Computed values

| Compound | Case | Method | Remark | Result |
|---|---|---|---|---|
| fcc Cu(111)/B/fcc Cu(111) junction with 3 B atoms per nm² | listed from the bottom up, close-packed rows parallel, the two leads aligned | RPBE | the same calculation in r2SCAN missed its lab check; an idealized interface | W_sep at the weakest cut 2.17 J m⁻² |
| (32-54) twin boundary of WC-structured TaN | - | DFT (PBEsol) | not checked against measurements | W_sep 3.84 J m⁻² |
| the Ti-terminated C49 TiSi2(010) / 3.2 O atoms per nm² / Si2-terminated C49 TiSi2(010) junction | listed from the bottom up, close-packed rows parallel | r2SCAN meta-GGA | this method missed its lab check; an idealized interface | W_sep at the weakest cut 2.38 J m⁻² |
| Σ43 (761)[-111] symmetric tilt grain boundary in bcc Mo | - | r2SCAN meta-GGA | not checked against measurements | W_sep 4.66 J m⁻² |
| (321) twin boundary in θ-CuAl2 | - | r2SCAN meta-GGA | not checked against measurements | W_sep 2.20 J m⁻² |
| Σ49 (9-14)[11-2] symmetric tilt grain boundary in fcc Al | - | r2SCAN meta-GGA | not checked against measurements | W_sep 1.60 J m⁻² |
| Σ19 (532)[-111] symmetric tilt grain boundary in diamond-cubic Si | - | HSE06 hybrid DFT | not checked against measurements | W_sep 2.47 J m⁻² |
| the Σ75 (7-51)[11-2] symmetric tilt grain boundary in CsCl-type RhAl | - | RPBE | not checked against measurements | W_sep 2.24 J m⁻² |
| the Σ11 (113) twin boundary in B20 CoSi | - | r2SCAN meta-GGA | not checked against measurements; r2SCAN probably overstates its magnetism | W_sep 3.35 J m⁻² |
| Σ41 (540)[001] symmetric tilt grain boundary in CsCl-type RuAl | - | RPBE | not checked against measurements; a lower structure may exist; may depend on the cell's size | W_sep 3.13 J m⁻² |
| Sigma 17 (410)[001] symmetrical tilt GB in TiC with the NaCl structure | - | DFT (PBEsol) | not checked against measurements | W_sep 2.25 J m⁻² |
| (21-32) twin boundary in hcp Os | - | DFT (PBEsol) | not checked against measurements | W_sep 6.03 J m⁻² |
| Σ85 (760)[001] symmetric tilt grain boundary in fcc Rh | - | r2SCAN meta-GGA | not checked against measurements; a lower structure may exist; may depend on the cell's size | W_sep 4.38 J m⁻² |
| bcc Mo(110)/fcc Cu(111) interface with 28.4 O atoms/nm² | listed from the bottom up, matched at 11:14 surface cells, strained by up to 1.7%, each crystal's close-packed rows turned from the last one's by 4° | RPBE | the same calculation in r2SCAN missed its lab check; an idealized interface; the parted faces rebuild; a small or negative work is unsure | W_sep at the weakest cut -0.15 J m⁻² |
| Σ29 (423)[11-2] symmetric tilt grain boundary in bcc Nb | - | DFT (PBEsol) | not checked against measurements | W_sep 4.09 J m⁻² |
| metal-to-metal interface of bcc W(110) with an interfacial O dose of 28.2 × 10¹⁴ at/cm² | listed from the bottom up, close-packed rows parallel | RPBE | the same calculation in r2SCAN missed its lab check; an idealized interface; a small or negative work is unsure; a lower structure may exist | W_sep at the weakest cut -0.12 J m⁻² |
| symmetric tilt grain boundary on the (101) plane about the [010] axis in WSi2 (C11b structure) | - | DFT (PBEsol) | not checked against measurements; the cut leaves faces that lie above the crystal's plain ones | W_sep 5.01 J m⁻² |
| (41-54) twin boundary in hcp Ru | - | DFT (PBEsol) | not checked against measurements | W_sep 4.91 J m⁻² |
| Σ83 (735)[11-2] symmetric tilt grain boundary in fluorite CoSi2 | - | RPBE | not checked against measurements; may include another fault beside the boundary; a lower structure may exist; may depend on the cell's size | W_sep 2.25 J m⁻² |
| the Σ5 (001) twist grain boundary in rock-salt TiN | - | RPBE | not checked against measurements; the cut leaves faces that lie above the crystal's plain ones | W_sep 0.75 J m⁻² |
| [1-10] symmetric tilt Σ33(118) GB in body-centred cubic Ta | - | RPBE | not checked against measurements | W_sep 3.81 J m⁻² |
| Σ73 (981)[-111] symmetric tilt grain boundary in fcc Ir | - | RPBE | not checked against measurements; a lower structure may exist | W_sep 3.92 J m⁻² |
| L1_2 Al3Sc(111)/N/L1_2 Al3Sc(111) junction with 11.5 N atoms/nm² | listed from the bottom up, close-packed rows parallel, the two leads aligned | RPBE | the same calculation in r2SCAN missed its lab check; an idealized interface; the parted faces rebuild | W_sep at the weakest cut 1.89 J m⁻² |
| the Σ11 (77-1)/(-5-57)[1-10] asymmetric tilt grain boundary in rock-salt MgO | - | HSE06 hybrid DFT | not checked against measurements | W_sep 2.35 J m⁻² |
| interface between two C11b MoSi2(110) slabs with an interlayer of 2.8 C atoms per nm² | listed from the bottom up, close-packed rows parallel | DFT (PBEsol) | the same calculation in r2SCAN missed its lab check; an idealized interface | W_sep at the weakest cut 3.67 J m⁻² |
| Σ17 (410)[001] symmetric tilt grain boundary in rutile SnO2 | - | r2SCAN meta-GGA | not checked against measurements; a lower structure may exist; may depend on the cell's size | W_sep 1.57 J m⁻² |
| bcc Mo(110) / 29 O atoms per nm² / hcp Ru(0001) junction | listed from the bottom up, matched at 14:15 surface cells, strained by up to 1.4%, each crystal's close-packed rows turned from the last one's by 11° | RPBE | the same calculation in r2SCAN missed its lab check; an idealized interface; the parted faces rebuild; a small or negative work is unsure; a lower structure may exist | W_sep at the weakest cut -0.06 J m⁻² |
| the (552)[1-10] symmetric tilt grain boundary in β-Sn | - | r2SCAN meta-GGA | not checked against measurements; r2SCAN puts another bulk phase lower; the work of separation may be too high; may depend on the cell's size; the boundary is a wide layer | W_sep 0.82 J m⁻² |
| hcp Ru(0001) / 7.2 Cl atoms per nm² / CsCl-type RuAl(110) junction | listed from the bottom up, matched at 15:8 surface cells, strained by up to 2%, close-packed rows parallel | DFT (PBEsol) | the same calculation in r2SCAN missed its lab check; an idealized interface; the parted faces rebuild; a lower structure may exist | W_sep at the weakest cut 2.05 J m⁻² |
| the Σ17 (223)[1-10] symmetric tilt grain boundary in diamond-cubic C | - | HSE06 hybrid DFT | not checked against measurements; a lower structure may exist; may not be converged | W_sep 7.92 J m⁻² |
| the (212) twin boundary in MnP-type NiSi | - | DFT (PBEsol) | not checked against measurements | W_sep 3.11 J m⁻² |
| [1-100] symmetric tilt grain boundary with (11-26) boundary plane in hcp Zr | - | RPBE | not checked against measurements; a lower structure may exist; the work of separation may be too high; may not be converged; may depend on the cell's size | W_sep 2.81 J m⁻² |